DFT results

* Ag2HgGeS2Te2 (space group Fmm2, No. 42): DFT (LDA) formation energy -0.14 eV per atom
* In4GaP4Bi (space group Imm2): DFT-PBEsol formation energy -0.12 eV per atom
* LiHg2TlSe2O2 (space group C2, No. 5): DFT-HSE06 formation energy -0.53 eV per atom
* BaLaCuSe3 (space group Cmcm): optB88-vdW (remark: doubtful: it includes the strain energy of another functional's geometry) formation energy -1.71 eV per atom
* Sc2ZrRu3Si3 (space group Amm2): PET-MAD-S 1.6 (machine-learned potential) formation energy -1.00 eV per atom
* θ-Al2Cu (space group I4/mcm): r2SCAN+SOC formation energy -0.16 eV per atom; vs experimental value: formation enthalpy = -9.75 kcal/mol (298 K)
* BaGaInS4 (space group P4/nbm, No. 125): DFT-r2SCAN formation energy -1.33 eV per atom
* InGaAl2Sb3As (space group Cm): DFT-HSE06 formation energy -0.02 eV per atom
* Pb4CdSe5 (space group I4/m, No. 87): TM formation energy -0.54 eV per atom
* MgY3S (space group Pm-3m, No. 221): DFT-PBEsol formation energy -0.80 eV per atom
* Ca2HgPb (space group Fm-3m, No. 225): DFT-PBEsol formation energy -0.66 eV per atom
* BaCa3Se4 (space group Cmmm, No. 65): r2SCAN+rVV10 formation energy -2.30 eV per atom
* LaScPtSi2 (space group I-4m2, No. 119): DFT-PBEsol formation energy -1.04 eV per atom
* IrPdAl4 (space group C2/m): MACE-MPA-0 (machine-learned potential) formation energy -0.66 eV per atom
* SnPbGe4S2Te4 (space group Cm, No. 8): DFT (LDA) (remark: doubtful: it includes the strain energy of another functional's geometry) formation energy -0.23 eV per atom
* LiSr2NTe (space group P4/mmm, No. 123): RPA@r2SCAN formation energy -1.16 eV per atom
* La2PSe (space group R-3m, No. 166): DFT-PBEsol formation energy -1.87 eV per atom
* CsRbAu2 (space group P4/mmm, No. 123): r2SCAN+D3(BJ) formation energy -0.30 eV per atom
* Mg2Ni3As (space group R-3m, No. 166): MACE-MPA-0 (machine-learned potential) formation energy -0.37 eV per atom
* Ba2Sr2AsSbBr2 (space group P2/m): DFT-r2SCAN formation energy -1.83 eV per atom
* TaNbC2 (space group P-6m2, No. 187): r2SCAN+SOC formation energy -0.58 eV per atom
* Sn4RuP4 (space group P1, No. 1): DFT-PBEsol formation energy -0.18 eV per atom
* HfCoP (space group P-6m2, No. 187): DFT-PBEsol formation energy -1.09 eV per atom
* MgZn4Se4Te (space group Imm2, No. 44): TM (remark: doubtful: it includes the strain energy of another functional's geometry) formation energy -0.65 eV per atom